With r2SCAN, we obtain for Y2Co3Al [R-3m] a lattice parameter a of 5.315 Å, a density ρ of 6.713 g/cm^3, an average nearest-neighbor distance of 2.583 Å and an average distance between Y and its 16 nearest neighbours of 3.038 Å. With HSE06, we obtain for the silver gold sulfide AgAuS [P2$_{1}$/m] a lattice parameter a of 4.419 Å, a unit cell dimension b of 6.010 Å, a c of 5.874 Å, a density ρ of 7.589 g/cm^3, an average nearest-neighbor distance of 2.392 Å and an average distance between S and its 4 nearest neighbours of 2.415 Å. Measurements on AgAuS (petrovskaite) find a density of 9.44 g/cm³ (X-ray density).